| compound | space group | system | method | adsorption energy of N by RPBE [eV] |
|---|---|---|---|---|
| Au10In3 | P63/m | (0001) surface | RPBE | 2.31 |
| Cu4Ni3Zn | C2/m, monoclinic | (3 1 -1) facet | RPBE | 0.47 |
| Ca7O2Sn3 | Cmmm, orthorhombic | (0 1 0) facet | RPBE | 0.36 |
| Ge2Sc5 | C2/c, monoclinic | (1 1 1) facet | RPBE | -2.64 |